Calculated properties

GGA-PBE run on rhombohedral HfTa2Nb2C5 in No. 166, -4.5% biaxial strain in the (0001) plane finished: cell volume per atom = 10.8 Å³ per atom